HSE03 gives the (0001) sodium manganese trichloride surface (space group R-3) (12.3 Å film) an electron affinity of 3.01 eV.
PET-OMat-S (machine-learned potential) predicts that dihafnium selenide (space group P6$_{3}$/mmc) has a mean atomic volume of 21.1 A^3/atom.